DFT results

When In(001) [I4/mmm] deposited on Nb4N5(100) [I4/m], fit 3 is calculated with r2SCAN+rVV10, the interfacial work of separation is 1.33 J/m^2, the minimum atom–atom distance between film and substrate is 2.39 Å and the contact potential across the interface is 0.898 eV. When Ag(100) [Fm-3m] deposited on PtP2(100) [Pa-3] is calculated with r2SCAN+rVV10 (remark: this method failed a lab check: work of separation), the interfacial work of separation is 2.02 J/m^2. We ran r2SCAN+rVV10 on NbTe2(20-1) [C2/m] deposited on Ta2O5(100) [C2/c] (remark: this method failed a lab check: work of separation) and found that its interfacial work of separation is 0.334 J/m^2. When BaSb2O6 (space group P-31m) is calculated with HSE06, the calculated band gap is 4.83 eV. When Tb(0001) [P63/mmc] deposited on Bi2Se3(0001) [R-3m] is calculated with r2SCAN+rVV10, the minimum atom–atom distance between film and substrate is 2.67 Å and the interface dipole is -1.46 eV. We ran r2SCAN+rVV10 on NiB(010) [Cmcm] deposited on Au(100) [Fm-3m] and found that its interfacial work of separation is 3.23 J/m^2, its minimum atom–atom distance between film and substrate is 2.33 Å and its contact potential across the interface is 0.0206 eV. We ran a dielectric-dependent hybrid + SOC on a La0.5Y0.5Al0.5Sc0.5O3/AgTa0.5Nb0.5O3 heterostructure, pseudomorphic on SrTiO3(001) (remark: this method failed a lab check: barrier for electrons) and found that its conduction band offset Ec(second layer) − Ec(first layer) is -3.13 eV. We ran r2SCAN+rVV10 with HSE06 band edges on monolayer HfSSe stacked on monolayer MoSe2 and found that its conduction band offset Ec(top layer) − Ec(bottom layer) is -0.939 eV. When Fm-3m SrS(100) on P21/c XeF3(11-1) is calculated with r2SCAN+rVV10 with HSE06 band edges, the valence band offset Ev(film) − Ev(substrate) is 0.807 eV and the conduction band offset Ec(film) − Ec(substrate) is -0.00762 eV. When a Ba0.5Pb0.5Hf0.25Ti0.75O3/BiSc0.75In0.25O3 heterostructure, pseudomorphic on BiSc0.75In0.25O3(001) is calculated with a dielectric-dependent hybrid + SOC, the valence band offset Ev(first layer) − Ev(second layer) is -0.329 eV, the calculated Eg(first layer) is 2.81 eV and the calculated Eg(second layer) is 3.49 eV. We ran r2SCAN+rVV10 on PbZrO3(100) [Pbam] deposited on CdTe(110) [F-43m] and found that its interfacial work of separation is 0.325 J/m^2, its minimum atom–atom distance between film and substrate is 2.24 Å and its interface dipole is -0.310 eV. We ran r2SCAN+rVV10 on F-43m InAs(100) on Fm-3m AgCl(100) and found that its interfacial work of separation is 0.814 J/m^2, its minimum atom–atom distance between film and substrate is 2.52 Å and its interface dipole is -0.0214 eV. When Mg(0001) [P63/mmc] deposited on NdSb(100) [Fm-3m] is calculated with r2SCAN+rVV10, the interfacial work of separation is 0.933 J/m^2, the minimum atom–atom distance between film and substrate is 2.86 Å and the contact potential across the interface is -0.120 eV. We ran r2SCAN+rVV10 on F-43m BAs(100) on Pn-3m SiC2N4(100), fit 2 and found that its minimum atom–atom distance between film and substrate is 1.41 Å and its interface dipole is -1.42 eV. We ran r2SCAN+rVV10 with HSE06 band edges on SrSiO3(10-1) [C2/c] on Al2TiO5(011) [Cmcm] and found that its valence band offset Ev(film) − Ev(substrate) is -0.588 eV and its conduction band offset Ec(film) − Ec(substrate) is 1.15 eV. When Pm-3m BaZrO3(110) on P-43m Cu3TaTe4(110), fit 2 is calculated with r2SCAN+rVV10 with HSE06 band edges, the valence band offset Ev(film) − Ev(substrate) is -2.54 eV and the conduction band offset Ec(film) − Ec(substrate) is 0.503 eV. We ran r2SCAN+rVV10 with HSE06 band edges on monolayer MoSeTe stacked on monolayer ZrSe2 (remark: unreliable, as it has next to no gap) and found that its conduction band offset Ec(top layer) − Ec(bottom layer) is 1.32 eV. We ran r2SCAN+rVV10 on K3OI(110) [Pm-3m] deposited on Al2O3(01-12) [R-3c], fit 2 and found that its interfacial work of separation is 0.272 J/m^2, its minimum atom–atom distance between film and substrate is 2.76 Å and its interface dipole is -0.741 eV. When Fd-3m YIr2(110) on P-4m2 Ga2AsP(112) [zincblende (110)] is calculated with r2SCAN+rVV10 with HSE06 band edges (remark: this method failed a lab check: a barrier's change between two metals on one substrate), the Schottky barrier to the conduction band is 1.08 eV and the Schottky barrier to the valence band is 0.679 eV. We ran r2SCAN+rVV10 with HSE06 band edges on SrGa4O7(100) [C2/c] on SrN2O6(111) [Pa-3] and found that its valence band offset Ev(film) − Ev(substrate) is 0.770 eV and its conduction band offset Ec(film) − Ec(substrate) is -0.637 eV. We ran r2SCAN+rVV10 on monolayer PtTeS stacked on monolayer HfSe2 and found that its interfacial binding energy (Eb) is 14.7 meV/Å², its interface spacing is 3.30 Å and its interface dipole is 0.132 eV. We ran r2SCAN+rVV10 on P63/mmc Hf(0001) on Pmn21 AgCd2GaS4(110) and found that its minimum atom–atom distance between film and substrate is 2.47 Å and its interface dipole is 0.153 eV. When a Cd0.25Mg0.75S0.9375Se0.0625/Al0.0625Ga0.9375P0.875Sb0.125 heterostructure, pseudomorphic on Ge(110) is calculated with HSE06 + SOC (remark: this method failed a lab check: barrier for electrons), the conduction band offset Ec(second layer) − Ec(first layer) is 0.0246 eV. When Sn(100) [I41/amd] deposited on V8N(210) [P42/mnm], fit 4 is calculated with r2SCAN+rVV10, the interfacial work of separation is 3.47 J/m^2, the minimum atom–atom distance between film and substrate is 2.76 Å and the contact potential across the interface is -0.0443 eV.